FeGa3 [P42/mnm] / r2SCAN meta-GGA / ε_misfit on InP(001) (best match with symmetry retained) 4.5 % / smallest commensurate supercell area on InP(001) with strain ≤ 2% 157 Å² / misfit strain for the best simple symmetry-preserving match to InP(001) 4.51 % / lattice mismatch strain with the InP(001) substrate at the best simple match 4.5 %